At the DD-r²SCANH level, NaNO3 (Ccc2) shows a theoretical band gap of 10.19 eV.
According to r²SCAN+U, Na2FeO4 (Fd-3m) has a net moment of 0.00 μB per atom.
According to a test of r²SCAN+rVV10's magnetic order (no splitting calculated), monoclinic Ca₂CoO₆Te (P2₁/c) has a mean altermagnetic splitting in HSE06 of 0.000 eV.
At the DFT (r2SCAN) level, orthorhombic RbAg₂F₆ (rubidium silver fluoride) (Aea2) shows an energy of formation of -1.66 eV per atom.
At the r²SCAN+U level, orthorhombic Ba₂La₂Co₄O₁₁ (barium lanthanum cobalt oxide) (Cmmm) shows a volume of 12.8 Å³ per atom.
At the r²SCAN+U level, MnSn2O6 (P-421m) shows a largest atomic moment of 2.62 μB, a magnetisation of 0.00 T and a lead of parallel spins over the best other order of -14 meV per magnetic atom.
According to hybrid DFT (HSE06), orthorhombic KCu₂Cl₃ (potassium copper chloride) (Cmcm) has a theoretical least direct gap of 3.71 eV.
According to DFT (r2SCAN), rhombohedral intermetallic ScRu₂Au₃Zn₄ (R-3m) has a volume of 15.3 Å³ per atom.
At the r²SCAN+rVV10 level, orthorhombic Cl₂Cs₂F₂Zn (Pnma) shows a density of 3.86 g/cm³ and a cohesive energy of 3.51 eV/atom.
At the DFT-PBE level, Co2MnO5 (C2/c) shows a largest atomic moment of 2.27 μB, a magnetisation of 0.00 T, a size of the spin polarisation at Fermi level of 0.0 % and a lead of parallel spins over the best other order of -15 meV per magnetic atom.
According to r²SCAN+U+rVV10, tetragonal Tl₂CoPdCl₆ (thallium cobalt palladium chloride) (P4/mmm) has a net moment of 0.00 μB per atom.
According to DFT (r2SCAN), orthorhombic YNi₄B (yttrium nickel boride) (Imma) has a net moment of 0.00 μB per atom.